the reaction H2* + I* → HI* + H* on Mo(110) precovered with 6.2 I per nm², 1.12 nm² cell / r2SCAN+rVV10//rev-vdW-DF2 (remark: not checked against measurements) / reaction energy E_rxn, non-interacting separate adsorbates: 1.14 eV
c-boron nitride, interstitial B, net spin 1 μB at charge 0 and 0 μB at charge -1 / HISS (remark: this method missed its lab check) / transition level ε(0/−) measured from the VBM: 4.88 eV / transition level ε(0/−) measured down from the CBM: 1.78 eV
elemental rhodium (space group Fm-3m), random distribution of S on the Rh sublattice, 12.0 per 100 lattice sites, atoms at rest, averaged over directions / PBEsol + Kubo-Greenwood (remark: many defects may have changed form on relaxing; not fully relaxed) / residual resistivity ρ_0: 49.0 μΩ cm / concentration-normalised residual resistivity of the defects: 4.1 μΩ cm per % of sites
hexagonal La2O3 (space group P-3m1), C on La's site, net spin 1 μB at charge -2 and 2 μB at charge -3, in a metastable form at charge -2 / HISS (remark: one charge is never the lowest (negative U); the same atoms are lower as another defect) / mass-weighted structural difference ΔQ = (Σ m_i ΔR_i²)^½ between charge states -2 and -3: 5.11 amu^½ Å / largest shift in atomic position between the relaxed -2 and -3 charge states: 0.72 Å
Si(100)(2×1) with 0.5 ML OH and 0.5 ML H paired on each dimer, with OH confined to one side of the row, C atom (in C4H12NSi; bonded to 3 H and C; one of 2 alike) of the adsorbed product of the step O-H* + SiH2(NEt2)2 → O-SiH2(NEt2)* + HNEt2, coverage 0.85 per nm² / r2SCAN+rVV10 (remark: the surface is metastable, as it has a lower form; the product may have lower forms) / carbon–hydrogen bond length: 1.09 Å / d(C–C): 1.52 Å / vertical distance above the highest heavy atom of the adsorbate-free surface: 2.6 Å
(101) face of α-cristobalite (SiO₂) bearing 4.9 single silanols (≡Si–OH) per square nanometre, reaction Zn-O-H* + SiH(NMe2)3 → Zn-O-SiH(NMe2)2* + HNMe2 (next cycle's ligand exchange; following O-H* + ZnMe2 → O-ZnMe* + CH4 and then O-ZnMe* + H2O → O-Zn(OH)* + CH4; the grafted Zn is bonded to one O and one OH of the surface), 1.63 nm² cell / r2SCAN+rVV10 (remark: not checked against measurements; the by-product is still bonded; the reference surface relaxed to a lower form) / ΔE_rxn from separated reactants to products still adsorbed on the surface: -0.73 eV / ΔE for desorption of the volatile product: 0.04 eV
amorphous InGaZnO₄ with 6.9 OH/nm², loss peak (mostly the O-H stretch of OH bonded to Al and In) in the infrared difference spectrum (after less before, reacting groups only, field normal to the surface, 20 cm-1 line width) of the step O-H* + O-AlMe2* → (O)2AlMe* + CH4 (earlier: AlMe3 monomer binds at O-H and loses Me as CH4), 1.2 nm² cell / r2SCAN+rVV10 (remark: not checked against measurements; one small patch, and a learned potential made the glass; noisy force constants; the product may have lower forms) / IR band strength lost per cell, taken as that of one line with the same peak amplitude: 19 km/mol
a-In–Ga–Zn–O with cation ratio In:Ga:Zn = 1:3:6, O atom (bonded to 3 Ga and 1 Zn; 2.49 Å from the defect) at an O vacancy with one H 3.7 Å away (charge -1; as H on metal; the missing O was bonded to 1 Ga and 3 Zn; the metals nearest to the vacant site are Ga at 1.3 Å, Ga at 1.7 Å, Zn at 2.3 Å, Zn at 3.3 Å and Zn at 3.4 Å) / r2SCAN meta-GGA (remark: not checked against measurements; a learned potential made the glass; metals trap two of the electrons, and in HSE06 such forms are almost never as stable as charge +1; without the cell's charged background, about 0.2 eV higher per unit of positive charge; with the core hole its sign may differ) / initial-state O 1s core-level binding energy shift relative to the O average in the defect-free film: 0.93 eV / initial-state chemical shift of the O 1s XPS binding energy from the same atom's defect-free value: 0.05 eV
γ-InSe (R3m) with As on 6.25% of the Se sites (1.1×10²¹ cm⁻³), bulk layered crystal, periodic array of neutral dopants, site beside 3 In (in its layer's lower half, along z), at the undoped r2SCAN+rVV10 lattice, site symmetry 3m, no spin-orbit coupling / r2SCAN on r2SCAN+rVV10 geometries (remark: the same calculation in HSE06 missed its lab check; another form is close in energy, and other methods may prefer it) / blue shift of the absorption edge: 0.626 eV
heavily doped InGaZnO₄ (R3m) in which 3.1×10²¹ antimony atoms per cm³ replace 25% of the zinc atoms, crystal with Ga and Zn in separate layers, periodic array of neutral dopants, at the undoped r2SCAN lattice, site symmetry 1, no spin-orbit coupling / LAK on r2SCAN geometries (remark: not checked against measurements; the host is distorted throughout the cell; another form is close in energy, and other methods may prefer it) / E_F − E_C (undoped host with the same number of electrons in jellium): 1.961 eV
monoclinic HfO2 (space group P21/c), Sr on Hf's site next to interstitial Cu, in its lowest form at each charge / HSE06 hybrid DFT (remark: the supercell may bias an open shell's anisotropy; not checked against measurements) / change in defect formation energy at -1.5% volumetric strain under hydrostatic deformation, charge state 0: 386 meV / change in defect formation energy at +1.5% volumetric strain under hydrostatic deformation, charge state 0: -384 meV / ΔE_form (-2% biaxial strain, (001) plane, q = 0): 781 meV / ΔE_form (+2% biaxial strain, (001) plane, q = 0): -749 meV / strain-induced shift in formation energy for charge state q = 0, uniaxial stress along [100], ε = -1%: 192 meV / strain-induced shift in formation energy for charge state q = 0, uniaxial stress along [100], ε = +1%: -197 meV
hydroxylated anatase TiO2(001), with 4.7 terminal OH per nm², O atom (in F2HOTi; bonded to H and Ti, and to Ti of the surface; donating an H bond to O) of the adsorbed product of the step O-TiF3* + H2O → O-TiF2(OH)* + HF (earlier: TiF4 binds at O-H and loses F as HF), coverage 0.78 per nm² / PBEsol ΔSCF on r2SCAN+rVV10 geometries (remark: not checked against measurements; the real surface's full reconstruction is left out; the product may have lower forms) / O 1s XPS peak shift in binding energy, referenced to O with 2 bonded H neighbours in H₂O vapour: -3.20 eV
Pca2₁ HfO₂ with 6.25% La on cation sites, compensated by vacancies on 1.56% of O sites, (111) film at 0% biaxial strain, one quasi-random Hf30La2O63 cell, uniform polarization reversal with the polar and spacer layers swapping roles / r2SCAN+rVV10 (remark: this method missed its lab check; another path to the same state is lower; real films switch at far lower fields) / intrinsic E_c from the steepest slope of the path (forward): 15.0 MV/cm / intrinsic switching field from the maximum slope of the energy path, backward: 7.7 MV/cm
Mo_ad on the Si-terminated Mo₃Si(110) slab already carrying 5.9 O adatoms per nm², 1.35 nm² cell / RPBE//rev-vdW-DF2 (remark: the same calculation in rev-vdW-DF2 missed its lab check on clean surfaces; the layer rearranges into a higher form than its reference, and a lower one may exist) / formation energy with respect to Mo(s): 0.74 eV / change in adsorbate binding energy from the clean surface (positive = weakened, negative = strengthened): -0.35 eV
one Y atom on a free-standing octahedral (1T) PtSe₂ monolayer missing one Se atom from the upper face and a nearest Se atom from the lower face, where it lands / r2SCAN+rVV10 (remark: this method missed its lab check) / out-of-plane distance from the center plane of the sheet: 1.49 Å
4H-SiC with SiO₂ films on its polar faces (model 4), regular C-C bond with added 2 H (charge +2; 0.1 Å into the 4H-SiC from the interface at the Si face (0001) of 4H-SiC; nearest its centre are C at 1.2 Å, H at 1.8 Å and Si at 1.8 Å) in a stack / PBEsol on HSE06 geometries (remark: atoms' shifts narrowly missed their lab check; one small model of the interface; a bond of the stack has broken; the named bond stays whole, and another breaks) / change in initial-state Si 2p binding energy caused by the defect at one atom 4.4 Å from its centre: 0.61 eV / change in initial-state O 1s binding energy caused by the defect at one atom 4.5 Å from its centre: 1.26 eV / defect-induced ΔE_B(Si 2p) (initial state, averaged over 2 atoms 4.6 Å from the defect center, lower of 2 distinct values there): 0.64 eV / initial-state Si 2p BE shift due to the defect for the atom with the higher of 2 distinct values 4.6 Å from its center: 1.93 eV / change in initial-state O 1s binding energy caused by the defect at one atom 4.7 Å from its centre: 0.71 eV / change in initial-state O 1s binding energy caused by the defect at one atom 5.0 Å from its centre: 0.83 eV